* an antiparallel bilayer of HfS2 on H-MoTe2 in AbA BaC stacking, sites lettered from the bottom, anions in capitals, strained to a common lattice: optB86b-vdW (remark: not checked against measurements; rough, as the gap is nearly or fully closed) VBM relative to the vacuum level above -5.394 eV, conduction-band minimum (CBM) measured from the upper-surface vacuum level -5.384 eV
* 1L-GaTe (GaSe type) on polar 1L α-In2Se3, 1×1 on 1×1 cells, the polar layer strained to fit, the polar layer's dipole away from GaSe-type GaTe, which lies on its sixfold side: HSE06 on r²SCAN+rVV10 geometries (remark: not checked against measurements) E_VBM relative to the top-surface vacuum level, at k = Γ + 0.23(K − Γ) -5.607 eV, VBM weight on layer 1 from the bottom 11 %, VBM weight on layer 2 from the bottom 89 %, Γ-valley conduction band edge Ec relative to the vacuum level on the upper side -5.130 eV, fraction of the CBM state localized on layer 1 from the bottom 82 %, fraction of the CBM state localized on layer 2 from the bottom 18 %
* NbOI2-structured monolayer NbOBr2, at +1% biaxial strain, relaxed from a polar start: PBEsol with spin-orbit coupling (remark: not checked against measurements) valence band maximum relative to the vacuum above (at X) -5.606 eV, CBM at Y vs. vacuum (top surface) -4.769 eV
* AbA/CaC/AcA/CaC-stacked 4-layer MoS2, sites lettered from the bottom, anions in capitals: LDA (remark: not checked against measurements) VBM relative to the vacuum level above -5.451 eV, conduction-band minimum (CBM) measured from the upper-surface vacuum level -4.602 eV
* a 4-layer stack of BN in Ab Bc Ca Bc stacking, sites lettered from the bottom, anions in capitals: LDA (remark: not checked against measurements) VBM relative to the vacuum level above -5.989 eV, conduction-band minimum (CBM) measured from the upper-surface vacuum level -1.964 eV
* an SnS-type monolayer of GeS, at +4% strain along the armchair axis with the other axis held, relaxed from a polar start: LDA (remark: not checked against measurements) VBM relative to the vacuum level above -4.952 eV, conduction-band minimum (CBM) measured from the upper-surface vacuum level -3.603 eV
* SnS-structured monolayer GeSe, at +4% strain along the zigzag axis with the other axis held, relaxed from a polar start: r2SCAN (remark: not checked against measurements) VBM relative to the vacuum level above -5.278 eV, conduction-band minimum (CBM) measured from the upper-surface vacuum level -3.407 eV
* stack of MoSe2, MoSe2 and WSe2 (bottom to top) in AbA BcB CbC stacking, sites lettered from the bottom, anions in capitals, strained to a common lattice: optB86b-vdW (remark: not checked against measurements) VBM relative to the vacuum level above -5.186 eV, conduction-band minimum (CBM) measured from the upper-surface vacuum level -4.138 eV
* stack of MoS2, WS2 and WS2 (bottom to top) in AbA BcB CbC stacking, sites lettered from the bottom, anions in capitals, strained to a common lattice: LDA (remark: not checked against measurements) VBM relative to the vacuum level above -5.387 eV, conduction-band minimum (CBM) measured from the upper-surface vacuum level -4.398 eV
* 5-layer stack of WS2 in AbA BcB CaC BcB AbA stacking, sites lettered from the bottom, anions in capitals: LDA (remark: not checked against measurements) VBM relative to the vacuum level above -5.167 eV, conduction-band minimum (CBM) measured from the upper-surface vacuum level -4.217 eV
* a 5-layer stack of InSe in AbbA BccB AbbA BccB AbbA stacking, sites lettered from the bottom, anions in capitals: rev-vdW-DF2 (remark: not checked against measurements) VBM relative to the vacuum level above -5.583 eV, conduction-band minimum (CBM) measured from the upper-surface vacuum level -5.066 eV
* an antiparallel bilayer of HfS2 in AbC AcB stacking, at -4% biaxial strain, sites lettered from the bottom, anions in capitals: HSE06 on r²SCAN+rVV10 geometries (remark: not checked against measurements) energy of the valence band top at the Gamma point measured from the vacuum level above -6.561 eV, VBM weight on layer 1 from the bottom 78 %, VBM weight on layer 2 from the bottom 22 %, conduction band minimum at M relative to the top vacuum level -5.156 eV, fraction of the CBM state localized on layer 1 from the bottom 1 %, fraction of the CBM state localized on layer 2 from the bottom 99 %
* bilayer of α-In2Se3-type Ga2S3 (fourfold side down) in AbBcA BcCaB stacking, sites lettered from the bottom, anions in capitals: rev-vdW-DF2 with spin-orbit coupling (remark: not checked against measurements) valence band maximum at 0.31 of the way from Γ to M relative to the upper vacuum level -6.957 eV, VBM weight on layer 1 from the bottom 0.00 %, VBM weight on layer 2 from the bottom 100 %, Γ-valley conduction band edge Ec relative to the vacuum level on the upper side -6.613 eV, fraction of the CBM state localized on layer 1 from the bottom 96 %, fraction of the CBM state localized on layer 2 from the bottom 4 %
* SnS-type monolayer SnS, at -2% biaxial strain, relaxed from a polar start: PBEsol (remark: not checked against measurements; it has no polar well) VBM relative to the vacuum level above -4.400 eV, conduction-band minimum (CBM) measured from the upper-surface vacuum level -3.265 eV
* van der Waals homobilayer of ZrSe2 (twist angle θ = 0°, AbC BcA stacking), sites lettered from the bottom, anions in capitals: HSE06 on r²SCAN+rVV10 geometries (remark: not checked against measurements) energy of the valence band top at the Gamma point measured from the vacuum level above -6.155 eV, VBM weight on layer 1 from the bottom 50 %, VBM weight on layer 2 from the bottom 50 %, conduction band minimum at M relative to the top vacuum level -5.103 eV, fraction of the CBM state localized on layer 1 from the bottom 50 %, fraction of the CBM state localized on layer 2 from the bottom 50 %
* vdW heterojunction of 1L SnS2 on 1L GaSe with antiparallel AbbA-BaC stacking order, sites lettered from the bottom, anions in capitals, strained to a common lattice: LDA (remark: not checked against measurements) VBM relative to the vacuum level above -6.070 eV, conduction-band minimum (CBM) measured from the upper-surface vacuum level -5.521 eV